GGA-PBEsol gives CoNiO2 (R-3m) a density of states within about 0.4 eV of the Fermi level of 0.700 states/eV per atom, a spin polarisation near the Fermi level of -70.60 % and a largest spin moment on one atom of 2.324 μB.
GGA-PBEsol predicts that Mo₂Ga₅ (No. 127) has a density of states within about 0.4 eV of the Fermi level of 0.494 states/eV per atom.
GGA-PBEsol predicts that marcasite iron ditelluride has a density of states within about 0.4 eV of the Fermi level of 0.279 states/eV per atom.
GGA-PBE gives Mn₃TiNb₂P₆ (No. 162) a density of states within about 0.4 eV of the Fermi level of 0.660 states/eV per atom, a spin polarisation near the Fermi level of -20.93 %, a largest spin moment on one atom of 2.124 μB and an energy of mixing from MnTiP2 and MnNbP2 in the P-3m1 structure of 4.154 meV/atom.